DFT results

[HSE06 on r2SCAN geometries] ZnTe (F-43m) with Al on 3.12% of the Zn sites (5.6×10²⁰ cm⁻³), periodic array of neutral dopants, at the undoped r2SCAN+rVV10 lattice, no spin-orbit coupling (remark: not checked against measurements): valence-band shift ΔEv relative to the undoped crystal, aligned at the host cores = -0.052 eV, spectral weight PKm(k) of the valence band edge state = 99 %, Al character at the top of the valence band = 0.1 %, ΔE_CBM (doped minus undoped, host cores aligned) = -0.098 eV, fraction of spectral weight preserved at the conduction band edge = 91 %, aluminum character of the conduction band edge = 5.3 %
[r²SCAN] GaP (F-43m) with Si on 1.56% of the P sites (3.9×10²⁰ cm⁻³), periodic array of neutral dopants, at the undoped r2SCAN lattice, no spin-orbit coupling (remark: not checked against measurements): valence-band shift ΔEv relative to the undoped crystal, aligned at the host cores = 0.114 eV, spectral weight PKm(k) of the valence band edge state = 85 %, Si character at the top of the valence band = 4.9 %, ΔE_CBM (doped minus undoped, host cores aligned) = 0.021 eV, fraction of spectral weight preserved at the conduction band edge = 99 %, silicon character of the conduction band edge = 0.3 %
[r²SCAN] InSb (F-43m) with C replacing 1.56% of the Sb atoms (2.3×10²⁰ cm⁻³), non-SOC calculation, ordered array of charge-neutral dopants, undoped r2SCAN+rVV10 cell parameters (remark: not checked against measurements; the doped cell's gap is inverted): valence-band shift ΔEv relative to the undoped crystal, aligned at the host cores = 0.004 eV, spectral weight PKm(k) of the valence band edge state = 98 %, C character at the top of the valence band = 0.6 %, ΔE_CBM (doped minus undoped, host cores aligned) = -0.124 eV, fraction of spectral weight preserved at the conduction band edge = 88 %, carbon character of the conduction band edge = 1.8 %
[HSE06 on r2SCAN geometries] Si3Ge (P-4m2) with a substitutional Tl concentration of 7.5×10²⁰/cm³ (6.25% of Ge lattice sites), ordered-alloy model without spin-orbit coupling, periodic arrangement of neutral dopant atoms, undoped bulk r2SCAN cell dimensions (remark: not checked against measurements): valence-band shift ΔEv relative to the undoped crystal, aligned at the host cores = 0.238 eV, spectral weight PKm(k) of the valence band edge state = 86 %, Tl character at the top of the valence band = 7.0 %, ΔE_CBM (doped minus undoped, host cores aligned) = 0.036 eV, fraction of spectral weight preserved at the conduction band edge = 97 %, thallium character of the conduction band edge = 3.6 %
[r²SCAN] SiC (polytype 3C, space group F-43m, dopant Se, C-site dopant occupancy 6.25%, concentration 3.0×10²¹ cm⁻³), neutral dopants arranged periodically, fixed undoped r2SCAN cell, without spin-orbit interaction (remark: not checked against measurements): valence-band shift ΔEv relative to the undoped crystal, aligned at the host cores = -0.146 eV, spectral weight PKm(k) of the valence band edge state = 97 %, Se character at the top of the valence band = 8.0 %, ΔE_CBM (doped minus undoped, host cores aligned) = -0.329 eV, fraction of spectral weight preserved at the conduction band edge = 98 %, selenium character of the conduction band edge = 4.4 %
[LAK on r2SCAN geometries] wurtzite CdS (P63mc) with an Br-for-S substitution level of 1.39%, 2.8×10²⁰ per cm³, non-SOC calculation, ordered array of charge-neutral dopants, undoped r2SCAN+rVV10 cell parameters (remark: not checked against measurements): valence-band shift ΔEv relative to the undoped crystal, aligned at the host cores = -0.019 eV, spectral weight PKm(k) of the valence band edge state = 98 %, Br character at the top of the valence band = 0.1 %, ΔE_CBM (doped minus undoped, host cores aligned) = -0.026 eV, fraction of spectral weight preserved at the conduction band edge = 99 %, bromine character of the conduction band edge = 0.4 %
[LAK on r2SCAN geometries] ZnTe (F-43m) with Cu on 3.12% of the Zn sites (5.6×10²⁰ cm⁻³), periodic array of neutral dopants, at the undoped r2SCAN+rVV10 lattice, no spin-orbit coupling (remark: not checked against measurements): valence-band shift ΔEv relative to the undoped crystal, aligned at the host cores = 0.151 eV, spectral weight PKm(k) of the valence band edge state = 86 %, Cu character at the top of the valence band = 12 %, ΔE_CBM (doped minus undoped, host cores aligned) = 0.036 eV, fraction of spectral weight preserved at the conduction band edge = 98 %, copper character of the conduction band edge = 0.4 %
[LAK on r2SCAN geometries] In2O3:As (Ia-3, [As] = 9.5×10²⁰ cm⁻³, 3.12% of In sites), dopants: neutral and periodic, site neighbors: 6 O, lattice: undoped r2SCAN, site symmetry: 1, SOC: off (remark: not checked against measurements; another form is close in energy, and other methods may prefer it): valence-band shift ΔEv relative to the undoped crystal, aligned at the host cores = 0.001 eV, spectral weight PKm(k) of the valence band edge state = 91 %, As character at the top of the valence band = 0.1 %
[LAK on r2SCAN geometries] crystalline InGaZnO4 (R3m) containing 7.7×10²⁰ cm⁻³ of substitutional Sb on 6.25% of the Ga positions, Ga–Zn layer-segregated crystal, periodically repeated neutral dopant, fixed undoped r2SCAN cell, 3m-symmetric site, no spin–orbit coupling (remark: not checked against measurements; another form is close in energy, and other methods may prefer it): valence-band shift ΔEv relative to the undoped crystal, aligned at the host cores = -0.001 eV, spectral weight PKm(k) of the valence band edge state = 98 %, Sb character at the top of the valence band = 0.1 %
[LAK on r2SCAN geometries] GaAs (F-43m) with Hf on 3.12% of the Ga sites (6.9×10²⁰ cm⁻³), periodic array of neutral dopants, at the undoped r2SCAN lattice, no spin-orbit coupling (remark: not checked against measurements): valence-band shift ΔEv relative to the undoped crystal, aligned at the host cores = -0.104 eV, spectral weight PKm(k) of the valence band edge state = 95 %, Hf character at the top of the valence band = 2.9 %, VB edge exchange splitting (minority spin minus majority spin) = 0.007 eV, ΔE_CBM (doped minus undoped, host cores aligned) = 0.026 eV, fraction of spectral weight preserved at the conduction band edge = 89 %
[r²SCAN] AlP (F-43m) with Zn replacing 1.56% of the Al atoms (3.8×10²⁰ cm⁻³), neutral dopants arranged periodically, fixed undoped r2SCAN cell, without spin-orbit interaction (remark: not checked against measurements): valence-band shift ΔEv relative to the undoped crystal, aligned at the host cores = 0.094 eV, spectral weight PKm(k) of the valence band edge state = 82 %, Zn character at the top of the valence band = 3.9 %, ΔE_CBM (doped minus undoped, host cores aligned) = 0.034 eV, fraction of spectral weight preserved at the conduction band edge = 99 %, zinc character of the conduction band edge = 0.6 %
[HSE06 on r2SCAN geometries] bulk ZnSe (F-43m) in which Ga substitutes for 6.25% of the Zn (N_Ga = 1.4×10²¹ cm⁻³), neutral dopants arranged periodically, fixed undoped r2SCAN cell, without spin-orbit interaction (remark: not checked against measurements; its carriers are neither clearly free nor bound): valence-band shift ΔEv relative to the undoped crystal, aligned at the host cores = -0.028 eV, spectral weight PKm(k) of the valence band edge state = 99 %, Ga character at the top of the valence band = 0.5 %